At the transition-state theory on HSE06-D3(BJ)//r2SCAN+rVV10 level, the reaction Ru(chd)(CO)3 → Ru(chd)(CO)2* + CO (Ru(chd)(CO)3 = tricarbonyl(1,3-cyclohexadiene)ruthenium) at a full inhibitor layer of acetic acid (bound by AcOH + OH* → C2H3O2* + H2O; 0.7 per nm²) on methylated a-SiO2 representing SiOCH, with surface densities of 2.8 nm⁻² for Si-CH3 and 1.4 nm⁻² for OH (A = 1.45 nm², P = 10 Pa) (remark: not checked against measurements; one patch of a glass that a learned potential made; the slab may have a lower form; with estimated vibrations) shows an activation energy from the local Arrhenius slope for gaseous product desorption at 250 °C of 0.23 eV and a lg(k_des/s⁻¹) for gaseous product desorption, T = 250 °C of 12.4.
At the transition-state theory on HSE06-D3(BJ)//r2SCAN+rVV10 level, the reaction C5H9O2* + H* → tBuCOOH at a full inhibitor layer of pivalic acid (bound by tBuCOOH + NH2* → C5H9O2* + NH3; 3.4 per nm²) on NH2/NH-terminated amorphous Si3N4 (4.3 NH2/nm², 4.3 NH/nm²) (slab cell with a surface area of 1.16 nm²) (remark: r2SCAN+rVV10 missed its lab check on layers' densities and losses; its edge-sharing tetrahedra may be unusually reactive; one patch of a glass that a learned potential made; the slab has a lower form) shows an activation energy from the local Arrhenius slope for gaseous product desorption at 250 °C of 2.16 eV and a lg(k_des/s⁻¹) for gaseous product desorption, T = 250 °C of -1.3.
According to transition-state theory on optB88-vdW//r2SCAN+rVV10, the reaction O-H* + MoOF4 → O-MoOF3* + HF at a full inhibitor layer of acetylacetone (enol) (bound by Hacac + OH* → C5H7O2* + H2O; 3.6 per nm²), less one molecule per cell, on amorphous Al2O3 with 7.2 OH per 100 Å² of surface (A = 1.11 nm², P = 10 Pa) (remark: not checked against measurements; one patch of a glass that a learned potential made; the slab has a lower form; with estimated vibrations) has an activation energy from the local Arrhenius slope for gaseous product desorption at 400 °C of 0.34 eV and a lg(k_des/s⁻¹) for gaseous product desorption, T = 400 °C of 11.6.